Ga2Na2OSe3 (space group #5), uniaxial strain ε = -1% along [010] by DFT-PBEsol (remark: without LO-TO splitting) → highest zone-center phonon frequency 601 cm-1
BiClS2Sr (space group #12) by AM05 → calculated band gap 1.86 eV